Computed values

We ran CAM-B3LYP on Rb2PdS2 (Immm) and found that its calculated band-gap energy is 5.1 eV.